DFT results

PBEsol ΔSCF on r²SCAN+rVV10 geometries gives a C atom (in C3H9O4Si; bonded to 2 H, O and C) of the adsorbed product of the step O-SiHMe(OEt)* + O3 → O-SiH(OEt)(OOOMe)* (earlier: SiHMe(OEt)2 binds at O-H and loses OEt as EtOH) on (101)-oriented α-cristobalite SiO2 with a single-silanol surface concentration of 4.9 × 10¹⁴ cm⁻² (0.61 nm⁻² coverage) (remark: not checked against measurements; the product may have lower forms) a core-level C 1s binding-energy shift (relative to C bonded to 2 H, O and C in gaseous SiHMe(OEt)2) of 0.12 eV.

HSE06 ΔSCF on r²SCAN+rVV10 geometries gives a C atom (in C4H13HfN2O; bonded to 3 H and N; one of 4 alike) of the adsorbed product of the step O-Hf(NMe2)3* + H2O → O-Hf(NMe2)2(OH)* + HNMe2 (earlier: Hf(NMe2)4 binds at O-H and loses NMe2 as HNMe2) on hydroxylated m-HfO2(001) at a bridging OH coverage of 7.6 nm⁻² (0.95 nm⁻² coverage) (remark: not checked against measurements; the product may have lower forms) a C 1s core-level shift (CLS) vs. C bonded to 3 H and N in gas-phase TDMAH, averaged over 8 such atoms of -0.37 eV.